InY3Mg2(10-10) [P-3m1] (film thickness 9.1 Å) was studied in SOGGA, where its surface energy σ equals 1.28 J m-2.